Calculated properties

[r2SCAN] amorphous In-Ga-Zn-O (In:Ga:Zn = 1:1:2), O atom (bonded to 1 In and 3 Zn; 3.52 Å from the defect) at interstitial H (charge +1; as a hydroxyl; nearest metals Ga at 2.3 Å, Zn at 2.4 Å, Zn at 2.5 Å, Zn at 2.6 Å and In at 3.1 Å) (remark: such values missed their lab check; a learned potential made the glass): nuclear quadrupole coupling constant C_Q of ¹⁷O = 2.32 MHz, asymmetry parameter of the nuclear quadrupole interaction = 0.83